| crystal | space group | case | theory | energy relative to the unstrained cell [meV/atom] | mean in-plane stress, positive in tension [GPa] |
|---|---|---|---|---|---|
| Cu2B2S3Se | C2 | +2% biaxial strain in the (001) plane | r2SCAN meta-GGA | 7.579 | 4.045 |